First-principles data

Within DFT (r2SCAN), Ga substituting for Si in Ni6BSi2 (space group P31m) (1 in 6) is found to have a unit-cell parameter a of 6.098 Å, a c of 2.822 Å, a doped-site bond distance d$_{avg}$, averaged over the 9 nearest neighbours of 2.413 Å and an atomic volume change ΔΩ/Ω$_0$ of 0.952 %. Within HSE03, the (110) surface of Sc4PdAg3 (space group P4/mmm) (11.8 Å film) (remark: doubtful: it includes the strain energy of another functional's geometry) is found to have a γ$_{surf}$ of 1.2 J m-2. A free-standing 2D crystal of LaH$_2$Cl (space group R$\bar{3}$m, no. 166) (3 layers) was studied in DFT (LDA), where its ionization potential (IP) equals 6.2 eV. A neutral Ta vacancy in Sc2TaRh9 (space group P4/mmm) (48-atom cell, from the pure elements) was studied in OFR2 (remark: doubtful: it includes the strain energy of another functional's geometry), where its energy of formation equals 4.8 eV. Neutral He in an interstitial position in ScCuSnS$_3$ (space group P2$_1$/m, no. 11) (36-atom cell, from the pure elements) was studied in DFT (r2SCAN), where its energy of formation equals 0.8 eV. Within MACE-MPA-0 (machine-learned potential), the (010) Sc$_6$ZnAl$_5$ surface (space group Cmmm, no. 65) (21.2 Å film) is found to have a γ$_{surf}$ of 1.3 J m-2. Within r2SCAN+rVV10, an Ag dopant on a Si site in orthorhombic platinum monosilicide (space group Pnma, no. 62) (1 in 16) (remark: doubtful: it includes the strain energy of another functional's geometry) is found to have a substitution energy E$_{sub}$ of 0.5 eV. When bulk ZrNi2Ga (L2_1 Heusler, Fm-3m) is measured, the band gap is 0 eV (a metal, no gap). Within LDA (VWN), the (110) Heusler ZrNi$_2$Ga surface (space group Fm$\bar{3}$m, no. 225) (8.5 Å film) is found to have a calculated energy band gap of 0.0 eV. Cs$_3$RbCa$_2$H$_8$ (space group Amm2, no. 38) was studied in hybrid DFT (HSE06), where its D$_{calc}$ equals 2.944 g/cm³, its avg. NN distance r$_{NN}$ equals 2.531 Å, its unit-cell parameter a equals 6.481 Å, its b-axis length equals 6.478 Å, its c equals 15.38 Å and its average bond length from Cs to its 9 closest atoms equals 3.229 Å. The (101) surface of BaFeP (space group P4/nmm) (10.6 Å film) was studied in DFT-PBEsol, where its magnetic moment equals 0.1 Bohr magnetons per atom. The (110) surface of VNi (space group P4/mmm) (10.6 Å film) was studied in DFT (LDA), where its E$_{vac}$ − E$_F$ equals 4.6 eV. Within rev-vdW-DF2, Zr3TiSe8 (space group P-3m1) is found to have a formation energy from the elements of -1.3 eV/atom. the (001) Au$_2$Ga$_5$ surface (space group C2/c, no. 15) (12.3 Å film) was studied in PBEsol+D3(BJ), where its E$_{vac}$ − E$_F$ equals 4.4 eV. Within vdW-DF2, the (100) surface of RuIr3Co (space group C2/m) (9.7 Å film) (remark: doubtful: it includes the strain energy of another functional's geometry) is found to have a γ$_{surf}$ of 2.1 J m-2. Within DFT-PBEsol, neutral antisite Ag on the Ca sublattice in CaYAgIn (space group F$\bar{4}$3m, no. 216) (32-atom cell, from the pure elements) is found to have an energy of formation of 1.0 eV. Within DFT-PBEsol, the (001) surface of LaAlGe2 (space group Cmcm) (7.1 Å film) is found to have a γ$_{surf}$ of 0.6 J m-2.